First-principles data

Compound  Space group  Case  Theory  Remark  Result
monoclinic WInOI₄  C2/m  -  rev-vdW-DF2  doubtful: the average over energy may be far from the value at the Fermi level itself, and can even change the other way  DOS near E_F (about ±0.2 eV) 0.697 states/eV per atom
orthorhombic Zr₂NiSi  Pmmn  -  GGA-PBEsol  -  DOS near E_F (about ±0.4 eV) 0.920 states/eV per atom; E − E(Pmma ordering) -83.90 meV/atom
tetragonal Mn₂IrRh₂PtAl₂  P4̄m2  -  SevenNet-0 (machine-learned potential)  -  average volume per atom 14.1 Å3/atom
β-NbPt₃  -  -1.2% (010) biaxial strain  PBEsol+DMFT  -  largest paramagnetic-state d-shell local moment at long times 0.084 μB; largest instantaneous d-electron local moment 1.709 μB; QP mass enhancement 1.050
orthorhombic TiIrO₄  Cmmm  -  r²SCAN  -  DOS near E_F (about ±0.4 eV) 0.360 states/eV per atom; E − E(I41md ordering) -5.487 meV/atom
monoclinic Pb₃Hg₂Sn₃S₈  Cm  -  GGA-PBEsol  -  ⟨d_NN⟩ (Hg site, 6-fold coordination) 2.799 Å
tetragonal Y₂NiAl₄Ge₂  I4/mmm  -2.4% (110) biaxial strain  GGA-PBEsol  -  average volume per atom 17.4 Å3/atom
trigonal CoPdNiSi₆  P3m1  -  r²SCAN  -  DOS near E_F (about ±0.2 eV) 0.168 states/eV per atom